Simulation summary

Zr on the Hf site (Zr_Hf) in HfAsP (P4/nmm, tetragonal) (1 in 8) was studied in PBEsol, where its density of states N(E) averaged over approximately EF ± 0.4 eV equals 0.326 states/eV per atom.